- Cd4S2Se3Zn (R3m), +1% (0001) biaxial strain: PET-OMAD-S (machine-learned potential) softest optical mode frequency at q = 0 (negative if unstable) 25.13 1/cm
- TaCo2Al (Fm-3m), -1.5% biaxial strain in the (001) plane: r²SCAN softest optical mode frequency at q = 0 (negative if unstable) 205.5 1/cm
- Cl4Hf (I-42m), keeping the TiCl4 lattice: vdW-DF-cx softest optical mode frequency at q = 0 (negative if unstable) 73.21 1/cm
- Co5Rh4Ru (P4/mmm): PBEsol (remark: doubtful: it relaxed to a cell whose proportions differ from the given one's by over 8%) softest optical mode frequency at q = 0 (negative if unstable) 80.17 1/cm